| Crystal | Symmetry | System | Method | Remark | Result | experiment |
|---|---|---|---|---|---|---|
| trigonal Hf3ZrS8 | P-3m1 | freestanding sheet, 1L | PBE0@PBE | - | electron affinity 4.49 eV | - |
| hexagonal BP (boron phosphide) | P-6m2 | freestanding sheet, 2L | rev-vdW-DF2 | doubtful | ionization potential 5.36 eV | - |
| IrPd | P4/mmm | - | PET-OMat-S (machine-learned potential) | - | alloy formation energy referenced to the Fm-3m phases of palladium and iridium 170.7 meV atom⁻¹ | - |
| rhombohedral Cu3VSe3S | R3m | - | DFT-LDA | doubtful: it includes the strain energy of another functional's geometry | energy relative to the composition-weighted average of Cu3VSe4 and Cu3VS4 in their P-43m forms -2.740 meV atom⁻¹ | - |
| tetragonal AgBiCrMoO8 | I-4 | - | GGA-PBEsol | - | conduction-band effective mass 1.65 mₑ | - |
| orthorhombic La2Pt3AuSn4 | Amm2 | - | PET-OMat-S (machine-learned potential) | - | shear modulus (VRH average) 15.88 GPa; Young's modulus (Voigt–Reuss–Hill average) 45.09 GPa; highest zone-center phonon frequency of the computed cell 192.4 cm-1 | - |
| Ga2NAs | P3m1 | (11-20) surface, 3.6 Å film | r²SCAN | doubtful: it includes the strain energy of another functional's geometry | E_surf 0.11 J/m^2 | - |
| rhombohedral Bi3SbTe6 | R3m | tin-on-bismuth substitution (site 3 of 3), 11.1% Sn doping | r2SCAN+D3(BJ) | - | unit cell dimension a 4.348 Å; unit-cell parameter c 62.63 Å; mean dopant–neighbour distance over the 6 closest atoms 3.091 Å; change in cell volume per atom -0.654 % | - |
| BiSbSe2Te | - | freestanding sheet | GGA-PBE | - | E_form -0.25 eV per atom | - |
| Sb2SSeI2 | Pmc21 | sheet, 1 layer | DFT-LDA | - | electron affinity 4.39 eV | - |
| SnGe3 | P3m1 | - | DFT-LDA | - | D(E) averaged from about 0.4 eV below to about 0.4 eV above EF 0.113 states/eV per atom | - |
| rutile VO2 | P42/mnm | (001) surface, 7.0 Å film | GGA-PBEsol | - | electron work function 4.70 eV | VO2 (P21/c): work function = 4.81 eV |
| Bi2Sb2Se3Te3 | - | freestanding sheet | RPBE+D3 | - | ionization potential 5.26 eV | - |
| tetragonal Fe2Co6PdPtNi6 | I-42m | - | GGA-PBE | doubtful: it includes the strain energy of another functional's geometry | E_form 0.00 eV per atom | - |
| rhombohedral CuCdHfSnO6 | R3 | - | revPBE | doubtful: it includes the strain energy of another functional's geometry | energy relative to the composition-weighted average of CuCdSn2O6 and CuCdHf2O6 in their R3 forms 9.772 meV atom⁻¹ | - |
| monoclinic Ti2W2Cu | Cm | neutral copper vacancy, supercell of 25 atoms | GGA-PBEsol | - | D(E) averaged from about 0.4 eV below to about 0.4 eV above EF 0.984 states/eV per atom | - |